Simulation summary

[r²SCAN+D4] In2H2O2SeS (Pm) (remark: doubtful: it includes the strain energy of another functional's geometry): energy of formation = -1.12 eV/atom